Calculated properties

formula, symmetry, functional, result
OsRb2Cl6, "I4/mmm, no. 139", r2SCAN+rVV10, avg. Bader vol. (Rb) 26.3 Å³; avg. Bader vol. (Os) 13.6 Å³; avg. Bader vol. (Cl) 28.5 Å³
Al3CrZr2, "P6_3/mmc, no. 194", DFT-r2SCAN, formation enthalpy -0.5 eV per atom
SnPbAt4, "P2/m, no. 10", r2SCAN+rVV10, m* of holes at 14° from the normal to (100) 0.44 m_0; effective mass of holes at 14° to the c-axis 0.85 m_0; hole effective mass along the b axis 1.0 m_0
Sc2Te2S2O13, "P-1, no. 2", DFT-r2SCAN, me* (DOS) 2.7 m_0; effective DOS Nc (T = 300 K) 1.1e+20 cm^-3; E_CB2 − E_CB1 0.34 eV; hole mass 9.1 m_0; hole DOS effective mass 8.2 m_0; effective density of states in the valence band at 300 K 5.9e+20 cm^-3